Calculated properties

At the SCAN level, BeCd2HgMg2Se6 (Pm, no. 6) shows a mh* (harmonic average over directions) of 0.356 m₀.

According to HSE06 hybrid DFT, Cd2SeTe (P3m1) (+1% biaxial strain in the (11-20) plane) has a theoretical band gap of 0.94 eV.